First-principles data

With LDA, we obtain for RuCo2Ag (P3m1) a net magnetization of 0.76 Bohr magnetons per atom. Calculations on ZnS (P3m1) with HSE06 yield a unit-cell edge length a of 3.836 Å, a unit-cell parameter c of 31.34 Å, a density of 4.053 g/cm³ and an average nearest-neighbor distance ⟨dNN⟩ of 2.349 Å. Measurements on ZnS (wurtzite, P63mc) find a density of 4 g/cm³ (specific gravity).